Within DFT-HSE06, an O vacancy in a stack of amorphous SiO2 between TaN(001) electrodes with 4.0 more O per nm² (5.8 Å from the electrode's outer plane at interface 2, in the amorphous SiO2, at a site bonded to 2 Si, 8.0×10¹³ per cm²) (remark: one site in one model) is found to have a charge state at the electrode's Fermi level of 0.00 e, a number of Bader electrons that the electrode gains from the defect of 0.00 and a shortest distance across the vacancy, Si-Si of 2.34 Å.
an O vacancy in a stack of monoclinic HfO2(010) between TiN(001) electrodes with 7.5 more O per nm² (9.7 Å from the electrode's outer plane at interface 2, in the monoclinic HfO2, at a site bonded to 4 Hf, 9.4×10¹³ per cm²) was studied in DFT-HSE06 (remark: one site in one model; another charge is nearly as low), where its charge state at the electrode's Fermi level equals 1 e, its number of Bader electrons that the electrode gains from the defect equals 0.38 and its shortest distance across the vacancy, Hf-Hf equals 3.54 Å.
C at O's lattice site in an m-HfO2(001) stack between Ti3AlC(001) electrodes (3-fold Hf-coordinated site in m-HfO2, 9.2 Å from the electrode's outermost plane at interface 1, 7.5×10¹³ cm⁻²) was studied in LAK (remark: one site in one model), where its charge state at the electrode's Fermi level equals -2 e, its number of Bader electrons that the electrode gains from the defect equals -0.23 and its Bader charge of the C atom equals -2.02 e.
Within DFT-r2SCAN, C replacing O in amorphous HfO2 between ruthenium (0001) electrodes (3-fold Hf-coordinated site in a-HfO2, 9.2 Å from the electrode's outermost plane at interface 1, 10.5×10¹³ cm⁻²) (remark: one site in one model; another charge is nearly as low) is found to have a charge state at the electrode's Fermi level of 2 e, a number of Bader electrons that the electrode gains from the defect of 0.73, a Bader charge of the C atom of 0.04 e and a length of the C atom's shortest bond, to O of 1.290 Å.
Within LAK, Cl_O in the Mo(110)/m-HfO2(010)/Mo(110) stack (3-fold Hf-coordinated site in m-HfO2, 9.9 Å from the electrode's outermost plane at interface 1, 9.4×10¹³ cm⁻²) (remark: one site in one model) is found to have a charge state at the electrode's Fermi level of 1 e, a number of Bader electrons that the electrode gains from the defect of 0.24 and a Bader charge of the Cl atom of -0.71 e.